rev-vdW-DF2 predicts that 2H-WSSe in P63mc (at 1 GPa) has a volume per atom of 18.8 Å3/atom.